Computed values

compound & space group & system & method & E$_{surf}$ [J m-2] \\
\hline
Er$_3$Pd$_8$Sb$_4$ (erbium palladium antimonide) & Fm$\bar{3}$m & (100) slab & DFT-r2SCAN & 1.1 \\
413 MAX phase Ti$_4$AlN$_3$ & - & (20$\bar{2}$1) slab & DFT-r2SCAN & 2.4 \\
gallium antimonide-I & - & (311) slab & r²SCAN+rVV10 & 0.8 \\
KLaSe$_2$ (potassium lanthanum selenide) & R$\bar{3}$m & (10$\bar{1}$4) slab & DFT-r2SCAN & 0.4 \\